Computed values

rev-vdW-DF2 run on amorphous SiO2 surface model (OH coverage = 4.1 nm⁻²), band of the Si-O stretch of OH bonded to Si (mixed with the Si-O stretch of O bonded to Hf and Si; the higher in wavenumber of 2 such; one mode per cell) at the reacting site after the step O-H* + O-HfI3* → (O)2HfI2* + HI (earlier: HfI4 binds at O-H and loses I as HI), supercell cross-section 1.5 nm² (remark: such values missed their lab check in r2SCAN+rVV10; one small patch, and a learned potential made the glass; the product may have lower forms) finished: harmonic frequency = 1000 cm-1